r2SCAN+U run on MnVF5 [C2/c] finished: vibrational free energy (50 K) = 51 meV/atom, vibrational free energy (100 K) = 49 meV/atom, vibrational free energy (200 K) = 36 meV/atom, vibrational free energy (298 K) = 14 meV/atom, vibrational free energy (600 K) = -91 meV/atom, vibrational free energy (1000 K) = -288 meV/atom
r2SCAN meta-GGA run on Sr6TaO8 [Fm-3m, no. 225] finished: vibrational free energy (50 K) = 45 meV/atom, vibrational free energy (100 K) = 42 meV/atom, vibrational free energy (200 K) = 27 meV/atom, vibrational free energy (298 K) = 4 meV/atom, vibrational free energy (600 K) = -110 meV/atom, vibrational free energy (1000 K) = -319 meV/atom
r2SCAN meta-GGA run on potassium vanadium trioxide [Pbcm, no. 57] finished: vibrational free energy (50 K) = 65 meV/atom, vibrational free energy (100 K) = 62 meV/atom, vibrational free energy (200 K) = 48 meV/atom, vibrational free energy (298 K) = 26 meV/atom, vibrational free energy (600 K) = -78 meV/atom, vibrational free energy (1000 K) = -271 meV/atom
r2SCAN meta-GGA run on Mg2PtSi [P63/mmc] finished: vibrational free energy (50 K) = 40 meV/atom, vibrational free energy (100 K) = 37 meV/atom, vibrational free energy (200 K) = 22 meV/atom, vibrational free energy (298 K) = -3 meV/atom, vibrational free energy (600 K) = -121 meV/atom, vibrational free energy (1000 K) = -335 meV/atom
r2SCAN meta-GGA run on SrGe2P2 [P42mc, no. 105] finished: vibrational free energy (50 K) = 35 meV/atom, vibrational free energy (100 K) = 31 meV/atom, vibrational free energy (200 K) = 13 meV/atom, vibrational free energy (298 K) = -16 meV/atom, vibrational free energy (600 K) = -146 meV/atom, vibrational free energy (1000 K) = -377 meV/atom
r2SCAN+U run on MgMnF4 [P21/c, no. 14] finished: vibrational free energy (50 K) = 52 meV/atom, vibrational free energy (100 K) = 51 meV/atom, vibrational free energy (200 K) = 40 meV/atom, vibrational free energy (298 K) = 21 meV/atom, vibrational free energy (600 K) = -77 meV/atom, vibrational free energy (1000 K) = -263 meV/atom
r2SCAN meta-GGA run on D024 HfPd3 finished: vibrational free energy (50 K) = 25 meV/atom, vibrational free energy (100 K) = 21 meV/atom, vibrational free energy (200 K) = 0.0 meV/atom, vibrational free energy (298 K) = -33 meV/atom, vibrational free energy (600 K) = -177 meV/atom, vibrational free energy (1000 K) = -428 meV/atom
r2SCAN meta-GGA run on Zn4P6N12Se [I-43m, no. 217] finished: vibrational free energy (50 K) = 101 meV/atom, vibrational free energy (100 K) = 100 meV/atom, vibrational free energy (200 K) = 94 meV/atom, vibrational free energy (298 K) = 83 meV/atom, vibrational free energy (600 K) = 19 meV/atom, vibrational free energy (1000 K) = -116 meV/atom
r2SCAN meta-GGA run on RbZn2(BO3)Br2 [R32, no. 155] finished: vibrational free energy (50 K) = 62 meV/atom, vibrational free energy (100 K) = 56 meV/atom, vibrational free energy (200 K) = 37 meV/atom, vibrational free energy (298 K) = 9 meV/atom, vibrational free energy (600 K) = -114 meV/atom, vibrational free energy (1000 K) = -331 meV/atom
r2SCAN meta-GGA run on MgTiNi2Bi2 [I-42d, no. 122] finished: vibrational free energy (50 K) = 31 meV/atom, vibrational free energy (100 K) = 27 meV/atom, vibrational free energy (200 K) = 8 meV/atom, vibrational free energy (298 K) = -21 meV/atom, vibrational free energy (600 K) = -155 meV/atom, vibrational free energy (1000 K) = -391 meV/atom
r2SCAN meta-GGA run on BaSrAg2S2F2 [P4mm] finished: vibrational free energy (50 K) = 28 meV/atom, vibrational free energy (100 K) = 23 meV/atom, vibrational free energy (200 K) = 0.0 meV/atom, vibrational free energy (298 K) = -33 meV/atom, vibrational free energy (600 K) = -179 meV/atom, vibrational free energy (1000 K) = -432 meV/atom
r2SCAN meta-GGA run on calcium zirconium trioxide [R3c, no. 161] finished: vibrational free energy (50 K) = 61 meV/atom, vibrational free energy (100 K) = 60 meV/atom, vibrational free energy (200 K) = 52 meV/atom, vibrational free energy (298 K) = 35 meV/atom, vibrational free energy (600 K) = -52 meV/atom, vibrational free energy (1000 K) = -224 meV/atom